Simulation summary

Q: What does OFR2 give for Al substituting for Si in MoIrSi (Pnma) (1 in 8) (remark: doubtful: it includes the strain energy of another functional's geometry)?
A: The substitution energy is 0.76 eV.

Task: estimate the vdW-DF2 result for the (110) surface of tetragonal Au4 Mg3 Zn1 (P4/mmm, No. 123) (6.9 Å thin film).
Answer: theoretical band gap 0.00 eV

Task: estimate the HSE06+D3(BJ) result for a sheet of Hf2Ti2VSe10 (C2/m) (1 layer).
Answer: net magnetic moment 0.12 μB/atom

Q: What does r2SCAN give for the Mg_Ag defect in monoclinic Ag1 Cs1 S3 Te1 (P2_1/c, No. 14) (sublattice concentration 1/4) (remark: doubtful)?
A: The substitution energy is -1.73 eV.

Q: What does r2SCAN give for Te substituting for P in Ag3PSe4 (Pmn21) (1 in 4)?
A: The mean distance from the doped site to its 4 nearest neighbours is 2.644 Å and the change in volume per atom is 1.698 %.

Task: estimate the HSE06 result for the (100) surface of tetragonal Mn1 Sc1 Si1 (P4/nmm, No. 129) (5.6 Å thin film) (remark: doubtful).
Answer: work function 3.76 eV

Q: What does PBEsol give for the S_O defect in tetragonal Br5 Cs2 Mo1 O1 (I4mm, No. 107) (sublattice concentration 1/4)?
A: The net spin moment of the cell is 4 μB and the largest spin moment on one atom is 0.677 μB.

Task: estimate the PET-OMat-S (machine-learned potential) result for WRu3CoSi5 (P4mm).
Answer: formation energy -0.41 eV/atom

Task: estimate the vdW-DF3-opt2 result for the Sb_Se defect (site 3 of 4) in 4Ha-TaSe2 (sublattice concentration 1/24).
Answer: density of states within about 0.4 eV of the Fermi level 0.699 states/eV per atom

Q: What does r2SCAN give for the Te_S defect (site 1 of 4) in monoclinic Co1 Ge1 Li2 S4 (Pc, No. 7) (sublattice concentration 1/16)?
A: The net spin moment of the cell is 12 μB and the largest spin moment on one atom is 2.414 μB.

Q: What does HSE06 give for the neutral Ti_V defect (site 2 of 2) in trigonal Mo1 N4 Ti1 V2 (P3m1, No. 156) (32 atoms/cell)?
A: The density of states within about 0.4 eV of the Fermi level is 0.288 states/eV per atom.

Task: estimate the PET-OMAD-S (machine-learned potential) result for orthorhombic Au6 Ba1 Sr3 (Amm2, No. 38).
Answer: volume 27.2 Å³/atom

Q: What does PBEsol give for the neutral Sn_i defect in orthorhombic Pb1 Rb4 Sn1 Zn2 (Amm2, No. 38) (32 atoms/cell)?
A: The largest shift of a host atom is 1.114 Å.

Task: estimate the PBEsol result for monoclinic Hg4 Mg1 S2 Se2 Te1 (C2, No. 5).
Answer: energy of mixing from MgHg4S4Te and MgHg4Se4Te in the I-4m2 structure -9.051 meV/atom

Q: What does revM06 give for the Au_Al defect in chalcopyrite CuAlS2 (I-42d, No. 122) (sublattice concentration 1/8) (remark: doubtful)?
A: The net spin moment of the cell is 0.000 μB.

Q: What does r2SCAN+SOC give for tetragonal Ru1 Sn3 Y1 (I4mm, No. 107)?
A: The density of states within about 0.2 eV of the Fermi level is 0.379 states/eV per atom.